Calculated properties

HISS gives near-interface oxygen vacancy in a-HfO₂/a-Al₂O₃ (1.9 Å into the amorphous Al2O3 from interface 1, at a site bonded to 3 Al) (remark: one site in one model; shallow levels aren't counted; a lower structure may be missing) a stable charge with the Fermi level at the VBM of amorphous HfO2 of 2 e and a stable charge with the Fermi level at the CBM of amorphous HfO2 of 0.00 e.